Crystal & Case & Theory & Remark & Result & experiment \\
\hline
hexagonal close-packed ruthenium metal & - & DFT (LDA) & without LO-TO splitting & highest zone-center phonon frequency 277 cm-1 & - \\
hexagonal GST-225 & +1% uniaxial strain parallel to [11$\bar{2}$0] & DFT (LDA) & - & calculated band gap 0.22 eV & unstrained Ge2Sb2Te5 (hexagonal, P-3m1): optical gap 0.5 eV \\